Calculated properties

r²SCAN+rVV10 gives the reaction La-O + HBr → La-Br + H-O of one molecule with one La-O bond in La$_{2}$Si$_{2}$O$_{7}$ (amorphous) (at one 2.64 Å bond picked for a low product, with the attacked La bonded to 9 O, and the leaving O to 3 La at angles of 95° and 138° to the bond, before the molecule comes) (remark: a learned potential made the glass) a Bader atomic charge Q of the attacked lanthanum centre of 2.23 e and an AIM charge on the departing oxygen atom of -1.31 e.